Calculated properties

Formula & System & Functional & Remark & Result \\
\hline
amorphous SiO₂ with 4.1 OH/nm² & reaction [C2H3O2]* + HfCp(NMe2)3 → NMe2* + [C2H3O2]Hf(C5H5)(NMe2)2 (HfCp(NMe2)3 = (cyclopentadienyl)tris(dimethylamido)hafnium) at a full inhibitor layer of acetic acid (bound by AcOH + OH* → C2H3O2* + H2O; 3.4 per nm²), 1.45 nm² cell & r2SCAN+rVV10 & not checked against measurements; an unconfirmed saddle; one patch of a glass that a learned potential made; the slab has a lower form & ETS relative to the separated reactants 0.13 eV; reaction barrier from the adsorbed state 0.92 eV \\
Si & Ge substitutional adjacent to C in an interstitial position, charge -1, spin 1/2, about Cs symmetry, nucleus: Si with 4 Si at 2.37 to 2.44 Å, 3.37 Å from the atom with the most spin & DD-PBE0 on HSE06 geometries & the isotropic part lacks core polarization & isotropic hyperfine constant a(²⁹Si) -52.9 MHz; b(²⁹Si) (A∥ = a + 2b) 1.81 MHz \\
about 10 Å of melt-quenched TiN sandwiched between fcc Rh(111) contacts & the lowest in energy of 3 small samples, listed from the bottom up, close-packed rows parallel, the two leads twinned & DFT-r2SCAN & a learned potential made the glass; the film is partly ordered & q_Bader(N), interlayer average -1.58 e; q_Bader(Ti), interlayer average 1.80 e \\
the gas-phase reaction Zn(OiPr)2 + HF → ZnF(OiPr) + iPrOH & - & transition-state theory on PBE0-D3(BJ) & not checked against measurements; the saddle lies below the separated products; the reactants first form a complex; the barrier from the reactants' complex may be much higher & log10(k′/s⁻¹), with k′ the pseudo-first-order rate constant at 100 Pa co-reactant and 400 °C 6.5 \\